CoGe2, (100)-oriented film, roughly 7 Å in thickness, outermost Co sites occupied by Pt by PBEsol => electron work function 4.78 eV
Ag4Cu5, (001)-oriented film, ~12 Å thick ({531} of the parent cubic lattice), outermost Ag replaced by Rh by PBEsol => electron work function 4.63 eV
ordered Mg0.8Zn0.2Ag, (110)-oriented film, roughly 9 Å in thickness, outermost Mg sites occupied by Al by HSE06 => electron work function 4.54 eV
PdNiSn [P2_1/m], (001) face, t_film = 12.4 Å by HSE06 => electron work function 4.40 eV
BaPt4In6 [I-42m], (001) surface, 5.0 Å film by HSE06 => electron work function 4.00 eV
ordered Ba0.5Sr0.5Ge [Pmc2_1], (010) face, t_film = 18.8 Å by HSE06 => electron work function 2.48 eV
Ti4NbGa3 [I4/mmm], (100) face, t_film = 8.7 Å by HSE06 => electron work function 4.58 eV
MnP-type NiSi [Pnma], (001) surface, 13.8 Å film by PBEsol => electron work function 4.46 eV; vs experimental value: NiSi (Pnma): work function 4.82 eV
LiYbCu2P2 [P-3m1], (10-10) face, t_film = 13.6 Å by PBEsol => electron work function 4.96 eV
ZrMoGe [Pnma], (100) face, t_film = 7.0 Å by LDA => electron work function 3.37 eV
YZnGa3 [I4mm], (100) face, t_film = 10.4 Å by r2SCAN => electron work function 4.13 eV
NiYb, (010)-oriented film, roughly 10 Å in thickness, outermost Ni sites occupied by Ag by PBEsol (remark: doubtful) => electron work function 3.51 eV
Sc3BC3 [P4/mmm], (110) face, t_film = 11.7 Å by r2SCAN+rVV10 => electron work function 3.81 eV
ordered Ta0.5Nb1.5C [Pmn2_1], (100) face, t_film = 9.2 Å by r2SCAN => electron work function 3.36 eV
TiTaNi2Si2 [Amm2], (010) surface, 3.9 Å film by LDA => electron work function 4.73 eV
HfNbN2 [Pbcm], (010) face, t_film = 10.5 Å by HISS+SOC => electron work function 3.49 eV
GeSiCSn [Pmm2], (010) face, t_film = 13.2 Å by r2SCAN+D3(BJ) => electron work function 4.26 eV
BaSi2 [P6/mmm], (10-11) face, t_film = 17.3 Å by r2SCAN => electron work function 3.07 eV
Pt7Ag6 [R-3m], (10-11) face, t_film = 4.5 Å by r2SCAN => electron work function 4.80 eV
Ba2PtPdGa6 [R-3m], (11-20) face, t_film = 9.8 Å by PBEsol (remark: doubtful: the cells may differ in a second way, such as a distortion that only some of them made, so their differences needn't come from the stated change) => electron work function 3.90 eV
MoSi2 [Pnma], (001) face, t_film = 8.4 Å by TASK => electron work function 3.22 eV; vs experimental value: MoSi2 (I4/mmm): work function 4.73 eV
Sc5Co4Sn [P4/mmm], (110) face, t_film = 4.3 Å by HSE12s (remark: doubtful) => electron work function 3.39 eV
Fe3As [Pm-3m], (111) face, t_film = 4.1 Å by HSE06 (remark: doubtful) => electron work function 4.29 eV
TiAl2 [Pmmn], (010) surface, 7.5 Å film by r2SCAN => electron work function 4.02 eV
ScPt2Si [Cmcm], (010) surface, 14.6 Å film by PBEsol => electron work function 3.69 eV
Ca2Ag, (10-10)-oriented film, roughly 7 Å in thickness, outermost Ca sites occupied by Mg by SCAN+rVV10 => electron work function 3.20 eV
MoIr8 [I4/mmm], (100) surface, 12.2 Å film by r2SCAN => electron work function 4.76 eV
MgLa2Y [I-4m2], (100) face, t_film = 12.3 Å by HISS => electron work function 2.88 eV
Rb3As2 [C2/c], (110) face, t_film = 12.6 Å by PBEsol => electron work function 1.94 eV
MgIn3Sn2 [Cmmm], (010) face, t_film = 21.4 Å by r2SCAN+SOC => electron work function 4.18 eV
UMoC2 [Pnma], (010) face, t_film = 7.9 Å by HSE06 => electron work function 3.32 eV
VMo4GeSi2 [I4/mcm], (101) face, t_film = 10.8 Å by PBEsol => electron work function 4.44 eV